tetragonal Fe2Co2Pt3 (I4mm, no. 107)
functional: LDA
remark: doubtful: it includes the strain energy of another functional's geometry
formation energy per atom: -0.02 eV atom⁻¹